Calculated properties

crystal; case; method; remark; result
F-substituted, OH-terminated amorphous InGaZnO₄ (rearranged, 6.9 OH nm⁻² replaced); removal of one surface atom as ZnF2(g), surface area of 1.16 nm² per cell; HSE06//r2SCAN+rVV10; "not checked against measurements; an upper bound; one patch of a glass that a learned potential made"; removal energy of the most easily removed site found, with surface species providing any ligands 3.37 eV
a-SiO₂; reaction Si-O + HBr → Si-Br + H-O of one molecule with one Si-O bond, one bond chosen as representative, 1.62 Å long, coordination 4 O at the attacked Si and 2 Si at the leaving O, angle at that O 128°; PBE0-D3(BJ) on r2SCAN+rVV10 geometries; "barely checked against measurements; a learned potential made the glass; probably about 0.2 eV too low, to judge by coupled cluster on molecules"; "E_TS (vs. free gas + empty glass) 1.60 eV; transition-state energy above the molecule's lowest state beside the bond 0.94 eV"